- WSi₂ (I4/mmm), C11b crystal, shear plane (001), shear direction [100], cell otherwise free to relax: r2SCAN (remark: past the first instability in r2SCAN) change in volume when sheared to 24.5% strain 4.4 %, change in volume when sheared to 26.2% strain 5.3 %, change in volume when sheared to 28% strain 6.5 %
- P at the Σ13 (431)[1̄11] STGB in bcc Mo, one impurity atom per 1.01 nm²: r2SCAN (remark: not checked against measurements) surface segregation energy from a substitutional site in bulk Mo, solute at its most stable site on either fracture surface (negative if bound) -2.79 eV
- monoclinic HfO₂ (P2₁/c), interstitial H atom (Hᵢ), total magnetization (μB): 1 for q = 0, 0 for q = -1: HISS (remark: one charge is never the lowest (negative U); one vibration describes it poorly; such barriers missed their lab check, and real ones can be far lower) classical barrier to electron trapping by the defect in charge state 0, from configuration-coordinate curves 0.26 eV, Marcus electron-capture barrier, q = 0 0.21 eV
- reactant complex of the gas-phase ligand exchange Ru(C2H5)Cp(CO)2 + AlH3 → RuHCp(CO)2 + AlH2(C2H5), singlet spin state: ωB97X-D3(BJ) Ru–C distance (bond broken in the reaction) 2.13 Å, Mayer bond order of the Ru–C bond broken in the reaction 0.91, Al–H distance (bond broken in the reaction) 1.60 Å, Mayer bond order of the Al–H bond broken in the reaction 0.95, d(Ru–H) for the bond formed by the reaction 4.33 Å, MBO of the Ru–H bond that forms in the reaction 0.00
- bare TiN(100) surface, reaction [C2H6N]* + Ru(tmm)(CO)3 → [C2H6N]Ru(tmm)(CO)2* + CO (Ru(tmm)(CO)3 = tricarbonyl(trimethylenemethane)ruthenium) at a full inhibitor layer of bis(dimethylamino)dimethylsilane (bound by SiMe2(NMe2)2 → SiC4H12N* + C2H6N*; 1.1 per nm²), supercell area of 1.78 nm²: r2SCAN+rVV10 (remark: its electronic state is in doubt) d(Ru–N) of the reacting pair at the TS 4.86 Å, d(Ru–C) of the reacting pair at the TS 3.24 Å
- C adatom defect in free-standing monolayer phosphorene: r2SCAN+rVV10 (remark: the same atoms are lower as another defect; not checked against measurements) formation energy when neutral (from graphite) 3.05 eV
- Si (Fd3̄m), ordered alloy with germanium at a site fraction x = 1/2 on the silicon sublattice, electrically neutral F4̄3m cell of SiGe, shear loading along [112̄] on (111), fully relaxed apart from the imposed shear: r2SCAN separation of the silicon–germanium neighbours most extended by the load when sheared to 0% strain 2.402 Å, separation of the silicon–germanium neighbours most extended by the load when sheared to 1.4% strain 2.405 Å, separation of the silicon–germanium neighbours most extended by the load when sheared to 3.5% strain 2.411 Å, separation of the silicon–germanium neighbours most extended by the load when sheared to 7% strain 2.420 Å, separation of the silicon–germanium neighbours most extended by the load when sheared to 10.5% strain 2.428 Å, separation of the silicon–germanium neighbours most extended by the load when sheared to 14% strain 2.435 Å
- a-InGaZnO (In:Ga:Zn = 1:1:2), Ga atom (bonded to 5 O; 3.73 Å from the defect) at an O vacancy holding one H (charge -1; as H on metal; the missing O was bonded to 1 In and 2 Zn; nearest metals Zn at 1.6 Å, Zn at 1.9 Å, In at 2.0 Å, Zn at 3.0 Å and Zn at 3.1 Å): r2SCAN (remark: not checked against measurements; a learned potential made the glass; it may ionize in a larger cell; metals trap two of the electrons, and in HSE06 such forms are almost never as stable as charge +1; without the cell's charged background, about 0.2 eV higher per unit of positive charge; with the core hole its sign may differ) initial-state gallium 1s core-electron binding energy minus its mean value in the film without defects 0.45 eV, Ga 1s BE shift (initial state only, same atom, defective minus pristine) -0.01 eV